First-principles data

Calculations on nitronium nitrate (N2O5) (P63/mmc) with DD-RSH-CAM yield a theoretical band gap of 6.01 eV.